Simulation summary

Ge2SnSiO8 (space group Immm) was studied in DFT-PBEsol, where its cell volume per atom equals 9.8 A^3/atom.

ZrTiN2Cl2 (space group Pmm2) was studied in DFT (LDA), where its cell volume per atom equals 17.1 A^3/atom.